Task: estimate the hybrid DFT (HSE06) result for the Si-on-Si₀.₇₅Ge₀.₂₅(001) heterojunction with Sn incorporated on an interfacial Ge or Si lattice site (1.66×10¹⁴ cm⁻²) (remark: the alloy is an ordered stand-in).
Answer: site energy when replacing silicon in the interior of Si₀.₇₅Ge₀.₂₅, with the main interface site taken as zero 0.01 eV, energy change on moving the impurity from the main interface site to the Si site in the first atomic layer of Si₀.₇₅Ge₀.₂₅ 0.01 eV, E_rel (substitutional, Si atomic layer 2, main interface site = 0) 0.00 eV and substitutional impurity energy in the bulk of the silicon, referenced to the principal interfacial site 0.02 eV

Q: What does hybrid DFT (HSE06) give for MoSi₂(110) film on Si(001) substrate, Y on the Mo site at the interface (1.12×10¹⁴ cm⁻²) (remark: another sort of site lies lower; an idealized interface; the same calculation in r2SCAN failed its lab check)?
A: The energy change on moving the impurity from the main interface site to the Si site in the first atomic layer of MoSi₂ is -1.38 eV, the dopant energy on the Mo lattice site in the second MoSi₂ atomic layer from the interface, relative to the primary interface site is 0.00 eV and the site energy when replacing molybdenum in the interior of MoSi₂, with the main interface site taken as zero is 2.77 eV.

Q: What does DFT (r2SCAN) give for interfacial Zn occupying the Ga site in the TiN(111)/GaN(10-10) junction (3.03×10¹⁴ cm⁻²) (remark: a lone dopant may differ; an idealized interface; this method failed its lab check on Si and Ge)?
A: The site energy when replacing gallium in the interior of GaN, with the main interface site taken as zero is 1.55 eV, the substitutional impurity energy on the gallium site in the sixth atomic plane of GaN, referenced to the principal interface site is 1.42 eV, the relative energy (substituting for Ga in atomic layer 3 of GaN, vs. main interface site) is 0.89 eV, the dopant energy on the Ga lattice site in the second GaN atomic layer from the interface, relative to the primary interface site is 0.50 eV and the energy change on moving the impurity from the main interface site to the Ga site in the first atomic layer of GaN is 0.00 eV.

Task: estimate the DFT (r2SCAN) result for substitutional As on the Si site at the IrSi(001)/Si(111) interface (1.3×10¹⁴ cm⁻²) (remark: the contact is strongly strained; an idealized interface; this method failed its lab check).
Answer: substitutional impurity energy in the bulk of the silicon, referenced to the principal interfacial site 0.66 eV, energy change on moving the solute from the main interface site to a substitutional site in the 6th Si atomic layer 0.56 eV, energy for Si-site substitution in the third atomic layer of Si with respect to the main interfacial site 0.39 eV, E_rel (substitutional, Si atomic layer 2, main interface site = 0) 0.18 eV, relative energy when substituting for Si in the first Si atomic layer (main interface site = 0) 0.00 eV and site energy when replacing silicon in the interior of IrSi, with the main interface site taken as zero 0.95 eV

Q: What does DFT (r2SCAN) give for substitutional P on the Si site at the IrSi(001)/Si(111) interface (1.3×10¹⁴ cm⁻²) (remark: the contact is strongly strained; an idealized interface; this method failed its lab check)?
A: The substitutional impurity energy in the bulk of the silicon, referenced to the principal interfacial site is 0.66 eV, the energy change on moving the solute from the main interface site to a substitutional site in the 6th Si atomic layer is 0.55 eV, the energy for Si-site substitution in the third atomic layer of Si with respect to the main interfacial site is 0.32 eV, the E_rel (substitutional, Si atomic layer 2, main interface site = 0) is 0.11 eV, the relative energy when substituting for Si in the first Si atomic layer (main interface site = 0) is 0.00 eV and the energy change on moving the impurity from the main interface site to the Si site in the first atomic layer of IrSi is 0.12 eV.

Q: What does DFT (r2SCAN) give for SiO₂/4H-SiC(0001) junction with an interfacial H interstitial (1.74×10¹⁴ cm⁻²) (remark: energies inside the oxide are probably several eV too high; an idealized interface; this method failed its lab check)?
A: The energy difference between an interstitial deep in the 4H-SiC layer and the main interface site, E_interstitial − E_interface is 0.97 eV, the E_rel of the interface interstitial vs. the main interface site is 0.00 eV and the energy difference, bulk interstitial in SiO₂ minus principal interface site is 0.25 eV.

Task: estimate the DFT (r2SCAN) result for Cl as an interstitial at the interface of SiO2 on Si0.5Ge0.5(001) (1.62×10¹⁴ per cm²) (remark: a nearly equal site gives another shift; energies inside the insulator are largely the cost of charging the slab; an idealized interface; this method failed its lab check).
Answer: energy difference, bulk interstitial in Si₀.₅Ge₀.₅ minus principal interface site 2.39 eV, E_rel of the interface interstitial vs. the main interface site 0.00 eV and energy difference, bulk interstitial in SiO₂ minus principal interface site 1.28 eV

Task: estimate the DFT (r2SCAN) result for B in place of Si at the interface of C49-TiSi2(021) on Si(110) (1.19×10¹⁴ per cm²) (remark: the contact is strongly strained; an idealized interface; this method failed its lab check).
Answer: E(X_Si, bulk C49-TiSi₂) − E(main interface site) 0.38 eV

Task: estimate the DFT (r2SCAN) result for Al in place of Si at the interface of SiO2 on Si(001), graded model (1.69×10¹⁴ per cm²) (remark: energies inside the insulator are largely the cost of charging the slab; an idealized interface; this method failed its lab check).
Answer: substitutional impurity energy in the bulk of the silicon, referenced to the principal interfacial site 0.90 eV, energy change on moving the solute from the main interface site to a substitutional site in the 6th Si atomic layer 0.90 eV, energy for Si-site substitution in the third atomic layer of Si with respect to the main interfacial site 0.76 eV, relative energy when substituting for Si in the first Si atomic layer (main interface site = 0) 0.00 eV and site energy when replacing silicon in the interior of SiO₂, with the main interface site taken as zero 1.95 eV

Task: estimate the hybrid DFT (HSE06) result for interfacial Se occupying an Ge-or-Si site in the Ti₅Si₃(0001)/Si₀.₅Ge₀.₅(111) contact (1.88×10¹⁴ cm⁻²) (remark: another sort of site lies lower; the contact is strongly strained; a lone dopant may differ; an idealized interface; the same calculation in r2SCAN failed its lab check).
Answer: site energy when replacing germanium in the interior of Si₀.₅Ge₀.₅, with the main interface site taken as zero 2.52 eV, relative energy (substituting for Ge in atomic layer 3 of Si₀.₅Ge₀.₅, vs. main interface site) 1.19 eV, dopant energy on the Si lattice site in the second Ti₅Si₃ atomic layer from the interface, relative to the primary interface site 0.00 eV and site energy when replacing silicon in the interior of Ti₅Si₃, with the main interface site taken as zero 0.71 eV

Task: estimate the hybrid DFT (HSE06) result for interstitial Cu at the Si₀.₅Ge₀.₅/Si(111) interface (1.95×10¹⁴ cm⁻²) (remark: another sort of site lies lower; the alloy is an ordered stand-in).
Answer: E(interstitial in Si interior) − E(main interface site) 0.00 eV, E_rel of the interface interstitial vs. the main interface site 0.00 eV and energy difference, bulk interstitial in Si₀.₅Ge₀.₅ minus principal interface site 0.20 eV

Task: estimate the DFT (r2SCAN) result for Au(001)/GaAs(001) interface with Ge on the Ga site (1.56×10¹⁴ cm⁻²) (remark: an idealized interface; this method failed its lab check on Si and Ge).
Answer: site energy when replacing gallium in the interior of GaAs, with the main interface site taken as zero 0.93 eV, relative energy ΔE (substituting for Ga in GaAs atomic layer 7, main interface site = 0) 0.78 eV, relative energy (substituting for Ga in atomic layer 3 of GaAs, vs. main interface site) 0.30 eV and energy change on moving the impurity from the main interface site to the Ga site in the first atomic layer of GaAs 0.00 eV